First-principles data

CuTlO2 (R-3m), at 6 GPa / PET-OMat-S (machine-learned potential) / volume 13.3 Å³ per atom